RuGd3O7 in #63 was studied in r2SCAN+rVV10, where its calculated Eg equals 0.9 eV. tetragonal inverse spinel Zn2GeO4 was studied in hybrid DFT (HSE06), where its calculated Eg equals 3.7 eV. Experimentally, Zn2GeO4 (R-3) has a band gap of 4.68 eV. Within hybrid DFT (HSE06), In2SiO5 in #14 is found to have a calculated Eg of 3.7 eV. GdPb15PS15 in #107 was studied in r2SCAN+rVV10, where its calculated Eg equals 0.5 eV. HfGe8Si3Se24 in #1 was studied in hybrid DFT (HSE06), where its calculated Eg equals 2.1 eV. CdLi2SiSe4 in #62 was studied in hybrid DFT (HSE06), where its calculated Eg equals 2.9 eV. Within DD-RSH-CAM with spin-orbit coupling, AlGaSb2 in #122 is found to have a calculated Eg of 1.2 eV. Within hybrid DFT (HSE06), CdMg15O16 in #65 is found to have a calculated Eg of 5.5 eV. Within G0W0 with spin-orbit coupling, W3Te2Se4 in #156 is found to have a calculated Eg of 0.6 eV. Ca8H16TeO15 in #8 was studied in r2SCAN+rVV10, where its calculated Eg equals 3.5 eV. Within an optimally tuned hybrid with spin-orbit coupling, alpha-SnS in #62 is found to have a calculated Eg of 1.2 eV. In the lab, it shows a band gap of 1.08 eV (orthorhombic, single crystal, 300 K, indirect, optical absorption). Sc2SrO4 in #227 was studied in hybrid DFT (HSE06), where its calculated Eg equals 5.3 eV.